We ran r2SCAN on an ordered alloy with Sn substituting for 1 of 16 Si atoms in Si [Fd-3m] (cell formula Si<sub>15</sub>Sn, SG F-43m, charge 0, shear plane (111), shear direction [11-2], other σ<sub>ij</sub> = 0) and found that its E<sub>strain</sub> at shear strain γ = 40.2% is 334.2 meV per atom and its E<sub>strain</sub> at shear strain γ = 42% is 353.5 meV per atom.
When an O atom (neighbours Ga at 1.83 Å (which has 4 O), Ga at 1.88 Å (4 O), Ga at 1.92 Å (5 O); 2.4 Å from the defect) at an O vacancy (charge 0; the missing O was bonded to 2 In and 2 Ga; nearest metals In at 1.9 Å, Ga at 2.2 Å, In at 2.3 Å, Ga at 2.4 Å and In at 2.9 Å) in amorphous In-Ga-Zn oxide (In:Ga:Zn = 3:2:1) is calculated with LAK ΔSCF on r2SCAN geometries (remark: not checked against measurements; a learned potential made the glass), the O 1s BE shift vs. mean O BE of the defect-free film is 0.80 eV.
We ran transition-state theory on optB88-vdW//r2SCAN+rVV10 on the reaction O-H* + Mo(PhEt)2 → O-Mo(PhEt)(PhEt·H)* (Mo(PhEt)2 = bis(ethylbenzene)molybdenum) at a full inhibitor layer of trimethoxy(propyl)silane (bound by Si(nPr)(OMe)3 + H* → SiC5H13O2* + CH4O; 2.8 per nm²), less one molecule per cell, on OH-terminated amorphous SiO<sub>2</sub> (4.1 OH nm⁻²) (A = 1.45 nm², P = 10 Pa) (remark: not checked against measurements; an unconfirmed saddle; one patch of a glass that a learned potential made; the slab has a lower form; with estimated vibrations) and found that its activation energy for reaction out of the adsorbed state from the Arrhenius equation at 250 °C is 1.56 eV, its log10 of the first-order rate constant for reaction of the adsorbed species, in s⁻¹, at 250 °C is -2.2 and its log10 of the forward turnover frequency in s⁻¹ at 250 °C, neglecting the reverse reaction is -6.0.
We ran ωB97X-D3(BJ) on gaseous OCH2CF3 (name: 2,2,2-trifluoroethoxyl radical) and found that its zero-point energy is 1.183 eV, its min. harmonic vib. freq. is 103 cm-1 and its highest harmonic vibrational frequency is 3038 cm-1.
We ran r2SCAN on V_O near the a-HfO<sub>2</sub>/a-InGaZnO<sub>4</sub> interface (3-coordinated site (all Ga) in amorphous InGaZnO<sub>4</sub>, 4.0 Å away from interface 1) (remark: one site in one model; one charge is only metastable; the glass itself may hold the carrier; includes a wider rearrangement of the stack; not converged with the cell's size; a lower structure may be missing; the same calculation in HSE06 missed its lab check) and found that its E(+2/+1) − E<sub>V</sub>, with E<sub>V</sub> of amorphous InGaZnO<sub>4</sub> is 2.43 eV and its E(+2/0) − E<sub>V</sub>, with E<sub>V</sub> of amorphous InGaZnO<sub>4</sub> is 1.91 eV.
We ran PBE0-D3(BJ)/SMD//B3LYP-D4 on the wet-etch reaction in which liquid water breaks the Si-Si bond of silicon modeled as a SiH<sub>2</sub>F-SiH<sub>3</sub> cluster (model with 3 extra explicit waters, reacting associatively in pure water) (remark: this method missed its lab check) and found that its Gibbs energy change ΔG for forming the prereaction complex from the separated reactants at 25 °C is 17.3 kJ/mol, its free energy of intermediate 1 (adduct) at 25 °C with respect to the separated reactants is 62.0 kJ/mol, its relative Gibbs energy ΔG of INT2 (bond cleaved, incoming group bound to the central atom, 25 °C, separated reactants as zero) is 75.4 kJ/mol, its ΔG(TS3, 3 H transfers) vs. separated reactants at 25 °C is 75.0 kJ/mol and its G<sub>rel</sub> of the product complex (25 °C, reference: infinitely separated reactants) is -76.6 kJ/mol.
When atomic Br adsorbed on bare cubic TaN(100), distorted (surface coverage 0.65 /nm²) is calculated with rev-vdW-DF2 (remark: the thin slab distorts; the surface is metastable, as it has a lower form), the shortest Br-Ta bond length between adsorbate and surface is 2.57 Å.
When an O atom (neighbours Ga at 1.83 Å (which has 4 O), Ga at 1.90 Å (3 O), In at 2.27 Å (6 O); 4.88 Å from the defect) at an O vacancy holding one H (charge 0; as H on metal; the missing O was bonded to 2 Ga and 1 Zn; nearest metals Ga at 1.9 Å, Zn at 2.5 Å, Ga at 2.9 Å, Ga at 3.0 Å and In at 3.6 Å) in amorphous InGaZnO<sub>4</sub> (a-InGaZnO<sub>4</sub>) is calculated with LAK on r2SCAN geometries (remark: a learned potential made the glass; this form is never the stable one in HSE06), the integrated s spin density within the atom's PAW sphere is 0.003 electrons and the p component of the local spin magnetization in the PAW sphere is 0.060 electrons.